r²SCAN with spin–orbit coupling run on BaAgGaF₆ (space group P312, trigonal) finished: SOC-induced valence-band spin splitting = 0.00 meV, conduction-band spin splitting Δc = 0.00 meV
r²SCAN with spin–orbit coupling run on Rb2USe2S2 (space group Immm) finished: SOC-induced valence-band spin splitting = 0.00 meV, linear spin-splitting coefficient for holes = 0.00 eV Å, conduction-band spin splitting Δc = 0.00 meV, conduction-band spin-splitting constant α = 0.00 eV Å
r²SCAN with spin–orbit coupling run on ordered Hf₀.₅Ti₀.₅O₂ (space group I4₁/a, tetragonal) finished: SOC-induced valence-band spin splitting = 0.00 meV, linear spin-splitting coefficient for holes = 0.00 eV Å, conduction-band spin splitting Δc = 0.00 meV, conduction-band spin-splitting constant α = 0.00 eV Å
r²SCAN with spin–orbit coupling run on Rb₂GeCl₄F₂ (space group C2/m, monoclinic) finished: SOC-induced valence-band spin splitting = 0.00 meV, linear spin-splitting coefficient for holes = 0.00 eV Å, conduction-band spin splitting Δc = 0.00 meV, conduction-band spin-splitting constant α = 0.00 eV Å
r²SCAN with spin–orbit coupling run on C₁₂H₁₂CoS (space group C2, monoclinic) finished: SOC-induced valence-band spin splitting = 0.00 meV, conduction-band spin splitting Δc = 19 meV, conduction-band spin-splitting constant α = 0.11 eV Å
r²SCAN with spin–orbit coupling run on BiCdO₂I (space group P2₁/m, monoclinic) finished: SOC-induced valence-band spin splitting = 0.00 meV, linear spin-splitting coefficient for holes = 0.00 eV Å, conduction-band spin splitting Δc = 0.00 meV, conduction-band spin-splitting constant α = 0.00 eV Å
r²SCAN with spin–orbit coupling run on KNa₂AuO₂ (space group Pnnm, orthorhombic) finished: SOC-induced valence-band spin splitting = 0.00 meV, linear spin-splitting coefficient for holes = 0.00 eV Å, conduction-band spin splitting Δc = 0.00 meV, conduction-band spin-splitting constant α = 0.00 eV Å
r²SCAN with spin–orbit coupling run on BaLa2Ge2S8 (space group Cc) finished: SOC-induced valence-band spin splitting = 14 meV, linear spin-splitting coefficient for holes = 0.08 eV Å, conduction-band spin splitting Δc = 0.00 meV
r²SCAN with spin–orbit coupling run on YBiBr₆ (space group C2, monoclinic) finished: SOC-induced valence-band spin splitting = 76 meV, conduction-band spin splitting Δc = 100 meV
r²SCAN with spin–orbit coupling run on struvite (NH₄MgPO₄·6H₂O) finished: SOC-induced valence-band spin splitting = 3 meV, conduction-band spin splitting Δc = 0.00 meV
r²SCAN with spin–orbit coupling run on Tl₂InTaCl₈ (space group P2/m, monoclinic) finished: SOC-induced valence-band spin splitting = 0.00 meV, linear spin-splitting coefficient for holes = 0.00 eV Å, conduction-band spin splitting Δc = 0.00 meV, conduction-band spin-splitting constant α = 0.00 eV Å
r²SCAN with spin–orbit coupling run on Ba₄PbF₁₀ (space group I4/mmm, tetragonal) finished: SOC-induced valence-band spin splitting = 0.00 meV, linear spin-splitting coefficient for holes = 0.00 eV Å, conduction-band spin splitting Δc = 0.00 meV, conduction-band spin-splitting constant α = 0.00 eV Å
r²SCAN with spin–orbit coupling run on Na₄AgBr₅ (space group R-3m, rhombohedral) finished: SOC-induced valence-band spin splitting = 0.00 meV, linear spin-splitting coefficient for holes = 0.00 eV Å, conduction-band spin splitting Δc = 0.00 meV, conduction-band spin-splitting constant α = 0.00 eV Å
r²SCAN with spin–orbit coupling run on ordered Hf₀.₅Ti₀.₅GeO₄ (space group I-4m2, tetragonal) finished: SOC-induced valence-band spin splitting = 0.00 meV, conduction-band spin splitting Δc = 0.00 meV
r²SCAN with spin–orbit coupling run on C₁₁H₁₂O₅ (space group P1, triclinic) finished: SOC-induced valence-band spin splitting = 0.00 meV, conduction-band spin splitting Δc = 0.00 meV
r²SCAN with spin–orbit coupling run on HgCrO₄ (space group Cmcm, orthorhombic) finished: SOC-induced valence-band spin splitting = 0.00 meV, linear spin-splitting coefficient for holes = 0.00 eV Å, conduction-band spin splitting Δc = 0.00 meV, conduction-band spin-splitting constant α = 0.00 eV Å
r²SCAN with spin–orbit coupling run on C₄H₁₄N₂O₁₀Te₂V₂ (space group P-1, triclinic) finished: SOC-induced valence-band spin splitting = 0.00 meV, linear spin-splitting coefficient for holes = 0.00 eV Å, conduction-band spin splitting Δc = 0.00 meV, conduction-band spin-splitting constant α = 0.00 eV Å
r²SCAN with spin–orbit coupling run on TlAgBe2F6 (space group C2/c) finished: SOC-induced valence-band spin splitting = 0.00 meV, linear spin-splitting coefficient for holes = 0.00 eV Å, conduction-band spin splitting Δc = 0.00 meV, conduction-band spin-splitting constant α = 0.00 eV Å
r²SCAN with spin–orbit coupling run on FeAsP (space group Pmn2₁, orthorhombic) finished: SOC-induced valence-band spin splitting = 21 meV, conduction-band spin splitting Δc = 11 meV
r²SCAN with spin–orbit coupling run on Y2OCl3 (space group C2/m) finished: SOC-induced valence-band spin splitting = 0.00 meV, linear spin-splitting coefficient for holes = 0.00 eV Å, conduction-band spin splitting Δc = 0.00 meV, conduction-band spin-splitting constant α = 0.00 eV Å
r²SCAN with spin–orbit coupling run on BaPd₂S₄ (space group P2₁/m, monoclinic) finished: SOC-induced valence-band spin splitting = 0.00 meV, linear spin-splitting coefficient for holes = 0.00 eV Å, conduction-band spin splitting Δc = 0.00 meV, conduction-band spin-splitting constant α = 0.00 eV Å
r²SCAN with spin–orbit coupling run on BaAl(BO₃)F₂ (space group P-62c, hexagonal) finished: SOC-induced valence-band spin splitting = 6 meV, conduction-band spin splitting Δc = 0.00 meV
r²SCAN with spin–orbit coupling run on PbPd₂Pa₂S₆ (space group P-1, triclinic) finished: SOC-induced valence-band spin splitting = 0.00 meV, linear spin-splitting coefficient for holes = 0.00 eV Å, conduction-band spin splitting Δc = 0.00 meV, conduction-band spin-splitting constant α = 0.00 eV Å
r²SCAN with spin–orbit coupling run on K₂WO₃S (space group C2/m, monoclinic) finished: SOC-induced valence-band spin splitting = 0.00 meV, linear spin-splitting coefficient for holes = 0.00 eV Å, conduction-band spin splitting Δc = 0.00 meV, conduction-band spin-splitting constant α = 0.00 eV Å